Calculated properties

fluorinated monoclinic HfO2(-111), with 18.3 F per nm², surface F atom (bonded to Hf, and to Al of the adsorbate; 0.1 Å above the adsorbate-free surface's top heavy atom; one of 2 alike) beside reacted AlMe3 (split into CH3Al (on F) and C2H6 (with no bond to the surface)), coverage 0.76 per nm² / PBEsol ΔSCF on r2SCAN+rVV10 geometries (remark: its lab check passed, but had no case like this; the surface is metastable, as it has a lower form; other products may be lower) / core-level F 1s binding energy (from the vacuum level of the adsorbate-free surface, calibrated to one measured line) 693.73 eV
amorphous Al$_{2}$O$_{3}$ with 7.2 OH groups/nm², F atom (bonded to C; one of 6 alike) of intact adsorbed hexafluoroacetylacetone (enol), surface coverage 0.90 nm⁻² / r2SCAN ΔSCF on r2SCAN+rVV10 geometries (remark: its lab check passed, but had no case like this; one small patch, and a learned potential made the glass; the surface is metastable, as it has a lower form) / core-level F 1s binding energy (from the vacuum level of the adsorbate-free surface, calibrated to one measured line) 693.67 eV
α-cristobalite SiO2(101) with 2.4 OSiMe3 and 2.4 OH per nm², F atom (in F3Si; bonded to Si; one of 3 alike) of reacted SiF4 (split into CH3F3Si (with CH3 from the slab, with no bond to the surface) and F (on Si)), coverage 0.61 per nm² / r2SCAN ΔSCF on r2SCAN+rVV10 geometries (remark: its lab check passed, but had no case like this; one of several forms of this termination; other products may be lower) / core-level F 1s binding energy (from the vacuum level of the adsorbate-free surface, calibrated to one measured line) 692.28 eV
(2×2)-O/Ru(0001) (0.25 ML, hcp hollow), F atom (bonded to C; one of 6 alike) of intact adsorbed hexafluoroacetylacetone (enol), surface coverage 0.99 nm⁻² / r2SCAN ΔSCF on r2SCAN+rVV10 geometries (remark: its lab check passed, but had no case like this) / core-level F 1s binding energy (from the Fermi level, calibrated to one measured line) 687.23 eV